DFT results

Compound  Symmetry  Case  Method  Remark  Result
Ru(0001) with 6.0 Cl per nm² on its terrace  -  etch step *RuO + *Cl → RuOCl(g) (the Ru is an adatom, and takes Cl from the terrace), 1.01 nm² cell  rev-vdW-DF2//r²SCAN+rVV10  not checked against measurements; other bonds change too; the product is barely a minimum  reverse activation barrier relative to the adsorbed products 0.01 eV
2H-WS2  -  Cl_S–v_S pair, 2H polytype, at the measured lattice, charge +1, atom: W with 4 S at 2.39 Å and 1 Cl at 2.43 Å, 2.4 Å from the defect  r²SCAN  -  ground-state partial charge on tungsten from Bader analysis 1.14 e; change in W Bader charge relative to the perfect crystal -0.22 e
substrate-free ZrO2 film 6 cation layers thick, cut parallel to the (110) plane of the tetragonal P42/nmc crystal  -  indexed on a 3.6 × 3.6 × 5.2 Å cell, at +3% biaxial strain, bare, held to its symmetry  r²SCAN+rVV10  not checked against measurements; keeps its phase only while its symmetry is held; the k-mesh can miss a band edge  electron affinity from the bulk CBM, averaged over both surfaces 3.35 eV
zinc-blende CdS  F-43m  H on S's site, with the pure elements as reservoirs  rev-vdW-DF2 with HSE06 band edges  not checked against measurements  E_form (EF at midgap) 2.21 eV; lowest-formation-energy charge state at midgap 1 e
BH2F adsorbed on Rh(211)  -  -  detailed balance with unit sticking on rev-vdW-DF2  this method missed its lab check on binding energies; some starts fell apart, so it may be short-lived  log10 of the desorption rate constant in s⁻¹ at 200 °C -6.0; log10 of the desorption rate constant in s⁻¹ at 300 °C -2.1; log10 of the desorption rate constant in s⁻¹ at 400 °C 0.6
product complex of the gas-phase silylation Cu(iPr-amd) + Si2H6 → Cu(SiH3) + SiH3N(C(CH3)(NCH(CH3)2))(CH(CH3)2)  -  singlet; iPr-amd: N,N'-diisopropylacetamidinate  ωB97X-D3(BJ)  -  r(Cu–N) of the scissile bond 1.97 Å; Mayer bond order of the Cu–N bond broken in the reaction 0.48; d(Si–Si) of the breaking bond 4.18 Å; Mayer bond order of the breaking Si–Si bond 0.00; Cu-Si internuclear distance for the bond formed in going from reactants to products 2.27 Å; Cu–Si Mayer BO (bond made in the reaction) 0.98
parallel bilayer of HfS2 on H-MoTe2 in AbA BcA stacking  -  sites lettered from the bottom, anions in capitals, strained to a common lattice  HSE06-D3(BJ) on r²SCAN+rVV10 geometries  not checked against measurements  electrostatic potential difference (vacuum above minus vacuum below) -46.2 mV
Sn interstitial impurity inside a free-standing octahedral (1T) SnS2 monolayer  -  -  rev-vdW-DF2  the same atoms are lower as another defect; not checked against measurements  binding energy of the free neutral atom to the sheet (positive if bound) 1.72 eV
Sr  Im-3m  r2SCAN structure  PBEsol  -  ⟨vF⟩ 3.87 ×10⁵ m/s
gaseous In2(OtBu)6 in the saturated vapor over solid In2(OtBu)6  -  molecular crystal, space group P-1, 1 formula unit per primitive cell, an ordered model of a disordered crystal  r²SCAN+rVV10//rev-vdW-DF2  the same calculation in rev-vdW-DF2 missed its lab check on differences between like compounds; melting and decomposition are ignored; a very soft mode may overstate the entropy and pressure  mole fraction at the temperature giving a vapor pressure of 1 Torr 1
4H-SiC  -  Si_i center, net spin 1 μB at charge +1 and 0 μB at charge 0  r²SCAN  a lower state was found; one charge is never the lowest (negative U); from an extrapolated curve; such barriers missed their lab check, and real ones can be far lower  hole capture barrier Eb (classical, CCD, initial charge state q = 0) 0.89 eV
SiF4 adsorbed on the Si-terminated NbSi2(10-12) surface  -  -  optB88-vdW//rev-vdW-DF2  the same calculation in rev-vdW-DF2 missed its lab check on binding energies  ΔG_ads (harmonic approximation, 200 °C, 10 Pa) 0.77 eV; ΔG_ads (harmonic approximation, 300 °C, 10 Pa) 0.98 eV; ΔG_ads (harmonic approximation, 400 °C, 10 Pa) 1.19 eV
pristine tungsten (110) substrate  -  surface W atom (bonded to 10 W, and to Cl of the adsorbate; level with the adsorbate-free surface's top heavy atom; one of 9 alike) beside reacted MoCl5 (split into Cl2Mo (on W) and 3 × Cl (on W)), coverage 0.88 per nm²  r²SCAN on r²SCAN+rVV10 geometries  other products may be lower  Bader effective charge of tungsten in the ground state 0.12 e; Bader charge on W in the core-hole state, including the charge of the hole -0.44 e; full span of initial-state W 4f7/2 XPS shifts within the set of like atoms (highest − lowest) 0.09 eV
vapor-phase conversion of NiCl2 into NiHCl3 via HCl oxidative addition  -  -  ωB97X-D3(BJ)  a species has a lower, rearranged form  internuclear distance R(Cl-H) of the ruptured bond in the reaction product 2.16 Å; residual Cl···H Mayer bond order in the product after cleavage of that bond 0.12; Ni-Cl distance in the product (new bond) 2.07 Å; MBO of the newly formed Ni–Cl bond in the product 1.03; Ni-H distance in the product (new bond) 1.42 Å; MBO of the newly formed Ni–H bond in the product 0.78
Si-I  -  Al_i center, charge +1, atom: Al with 10 Si at 2.48 to 2.77 Å, part of the defect  r²SCAN ΔSCF  such values missed their lab check, which had only other elements; one k-point can split like atoms by about 0.3 eV  Al 2p XPS chemical shift vs. Al on the Si site (q = -1) 2.07 eV; initial-state contribution to the Al 2p core-level shift relative to substitutional Al on the Si site in charge state -1 2.10 eV; core-hole screening contribution to the Al 2p binding-energy shift with respect to substitutional Al_Si with charge -1 -0.03 eV
bixbyite In2O3  Ia-3  Hg on In's site, charge +1, on the In site with 6 O at 2.13 to 2.23 Å, atom: In with 6 O at 2.11 to 2.27 Å, 3.4 Å from the defect  r²SCAN  -  ground-state partial charge on indium from Bader analysis 1.93 e; change in In Bader charge relative to the perfect crystal 0.00 e
InGaZnO4 in a low-density amorphous state at 5.53 g/cm³  -  In atom (neighbours O at 2.05, 2.07, 2.11 and 2.12 Å; nearest metal Zn at 3.09 Å; 2.28 Å from the defect) at an O vacancy (charge +1; the missing O was bonded to 1 In, 1 Ga and 2 Zn; nearest metals Ga at 1.8 Å, Zn at 2.0 Å, In at 2.3 Å, Zn at 2.6 Å and Ga at 3.5 Å)  r²SCAN  a learned potential made the glass; this form is never the stable one in HSE06  integrated s spin density within the atom's PAW sphere 0.015 electrons; α minus β p-electron population in the atom's PAW sphere 0.006 electrons; spin-up minus spin-down d occupation in the atom's PAW sphere 0.005 electrons
formation of CH3CCHC(CH2)O* and O* from CH3C(O)CHC(CH2)O* on the Co/Si-terminated CoSi(100) slab at an initial coverage of 15.4 Si* per nm²  -  1.17 nm² cell  optB88-vdW//rev-vdW-DF2  the same calculation in rev-vdW-DF2 missed its lab check on clean surfaces' barriers; the surface itself rearranges; an adsorbed state may be short-lived; the layer rearranges into a higher form than its reference, and a lower one may exist  activation energy from the adsorbed reactant 0.37 eV
CHNH2 adsorbed on the Si/Ti-terminated Ti5Si3(0001) surface  -  -  rev-vdW-DF2  the program warned about an electronic state  d_min(C–Ti), adsorbate C to surface Ti 2.14 Å; d_min(H–Ti), adsorbate H to surface Ti 2.02 Å; d_min(N–Ti), adsorbate N to surface Ti 2.15 Å; r(C–H) within the adsorbate 1.14 Å; r(C–N) within the adsorbate 1.46 Å; r(N–H) within the adsorbate 1.02 Å
decomposition of adsorbed SiHN(C(CH3)(NCH(CH3)2))(CH(CH3)2) to adsorbed SiN(C(CH3)(NCH(CH3)2))(CH(CH3)2) and an adsorbed hydrogen atom on the Ni termination of δ-Ni2Si(100) (indexed with b < a < c)  -  -  rev-vdW-DF2  not checked against measurements; the surface itself rearranges  reaction energy with each species adsorbed separately -0.10 eV
α-cristobalite SiO2(101) slab bearing 4.9 single silanols (≡Si-OH) per square nanometer of surface  -  band of the Si-O stretch of O bonded to Mo and Si (one mode per cell) at the reacting site after the step O-H* + Mo(NtBu)2(NMe2)2 → O-Mo(NtBu)2(NMe2)* + HNMe2, 1.6 nm² cell  rev-vdW-DF2  such values missed their lab check in r2SCAN+rVV10; the product may have lower forms  wave number (harmonic) 1042 cm⁻¹
ZrSi2  No. 63  P_Si center, the 4c Si site whose nearest neighbor is Si at 2.60 Å  LAK + defect scattering theory  not checked against measurements  direction-averaged residual resistivity per atomic percent in the dilute limit 7.94 μΩ cm per at.%
zinc blende AlN with B on 16.7% of the cation sites  -  stress-free, one quasi-random Al40B8N48 cell  HSE06 on r²SCAN+rVV10 geometries  not checked against measurements  energy difference from the wurtzite phase, E − E_wurtzite 47.5 meV per formula unit
transition state for the gas-phase protolysis reaction SiH2I2 + HCl → SiHClI2 + H2  -  singlet path  ωB97X-D3(BJ)  -  length of the breaking Si–H bond 1.67 Å; breaking-bond Si-H MBO 0.45; length of the breaking H–Cl bond 1.69 Å; breaking-bond H-Cl MBO 0.29; distance between the Si and Cl atoms of the bond being made 2.44 Å; Mayer bond index for the forming Si-Cl bond 0.65
gas-phase dissociation HfCl2(NEt2) → HfCl(NEt2) + Cl  -  -  ωB97M-V//ωB97X-D3(BJ)  not checked against measurements; the spin-orbit correction may lower a closed shell slightly too much  ΔE_diss(0 K) 5.15 eV
aqueous [TiF2(H2O)4]²⁺ ion  -  octahedral, singlet  B3LYP-D4/C-PCM with no outer waters  -  distance from the most positive H to its bonded O atom 0.976 Å; ZPE correction 273.3 kJ/mol; number of atoms coordinated to Ti 6
α-Ga2O3  R-3c  Si on Ga's site, charge +1, no free-carrier scattering, averaged over directions  HSE06 (partly with r²SCAN force constants) + T-matrix and Boltzmann transport  the same calculation in r2SCAN missed its lab check on dopants that give free carriers; the defect's scattering is probably a little low  defect concentration for a 10% reduction in lattice thermal conductivity at 300 K 1.9e+20 cm⁻³
an extra Na atom in organosilicate glass (SiCOH) with one methyl group to three Si  -  mean over cells' lowest sites  r²SCAN+rVV10 on r²SCAN geometries  not checked against measurements; the glass is a bond-switching model  (+1/0) CTL above the VBM 5.36 eV
non-crystalline In–Ga–Zn oxide with [In]:[Ga]:[Zn] = 1:4:1  -  O atom (bonded to 2 Ga and 1 Zn; 3.95 Å from the defect) at interstitial H (charge -1; as a hydroxyl; nearest metals Ga at 2.4 Å, Ga at 2.4 Å, Ga at 2.5 Å, In at 2.7 Å and In at 2.9 Å)  HSE06 on r²SCAN geometries  such values missed their lab check; a learned potential made the glass; metals trap two of the electrons, and in HSE06 such forms are almost never as stable as charge +1; includes a lasting rearrangement of the glass; the sign means little, as η is near 1  electric quadrupole coupling constant C_Q of the O-17 nucleus -5.87 MHz
Cl atom elimination from SiClI3 upon gas-phase electron capture to leave the SiI3⁻ anion  -  -  r²SCAN-D4//ωB97X-D3(BJ)  not checked against measurements  0 K thermochemical threshold energy 1.10 eV
alpha-Al2O3  -  La_Al center, neutral, La relaxed off the site, 1e20 defects/cm³  PBEsol (partly with r²SCAN force constants) + T-matrix and Boltzmann transport  the same calculation in r2SCAN missed its lab check  mode-averaged phonon scattering rate at 2 THz due solely to defect-induced mass disorder 2.1 ns⁻¹; mode-averaged phonon scattering rate at 3 THz due solely to defect-induced mass disorder 23 ns⁻¹; mode-averaged phonon scattering rate at 4 THz due solely to defect-induced mass disorder 280 ns⁻¹; mode-averaged phonon scattering rate at 6 THz due solely to defect-induced mass disorder 100 ns⁻¹; mode-averaged phonon scattering rate at 8 THz due solely to defect-induced mass disorder 70 ns⁻¹; mode-averaged phonon scattering rate at 12 THz due solely to defect-induced mass disorder 39 ns⁻¹
germanium dangling bond with three silicon neighbors near the interface between SiO2 and relaxed Si0.75Ge0.25(001)  -  0.5 Å into the Si0.75Ge0.25 from interface 2, total charge 0, reaction: Ge• + H2 → Ge-H + H  HISS  one path at one site in one model; the end is hardly a minimum; the same calculation in HSE06 missed its lab check  ETS − EFS 0.02 eV; reaction energy 1.32 eV